Calculated properties

Crystal & Symmetry & Functional & Mean Bader basin volume (Sr) [Å³] & Mean Bader basin volume (Zn) [Å³] & Mean Bader basin volume (Ga) [Å³] & Mean Bader basin volume (Si) [Å³] \\
\hline
SrZnGa₂Si & Imm2, No. 44 & r2SCAN meta-GGA & 18.7 & 17.6 & 20.2 & 23.4 \\